DFT results

TASK predicts that interstitial O near the interface of amorphous HfO2 on amorphous In3GaZn2O8 (5.4 Å into the amorphous In3GaZn2O8 from interface 2, bonded to 2 O at charge +2, bonded to 2 In + 1 Zn at charge -2) (remark: one site in one model; one charge is only metastable; the glass itself may hold the carrier; its depth differs with its charge; the same calculation in HSE06 missed its lab check) has a (+2/+1) charge transition level above the a-In₃GaZn₂O₈ VBM of -0.18 eV, a (+2/0) charge transition level above the a-In₃GaZn₂O₈ VBM of -0.29 eV and a (+1/0) charge transition level above the a-In₃GaZn₂O₈ VBM of -0.40 eV.